bare ruthenium(0001), reaction [C5H7O2]* + MoCl5 → Cl* + [C5H7O2]MoCl4* at a full inhibitor layer of acetylacetone (enol) (bound by Hacac → C5H7O2* + ½ H2; 2.5 per nm²), supercell area of 1.57 nm² / rev-vdW-DF2//r2SCAN+rVV10 (remark: not checked against measurements; from a constrained structure, not a true saddle; the top may be a constrained point on the way into the layer) / transition-state energy (relative to the separated reactants) -0.97 eV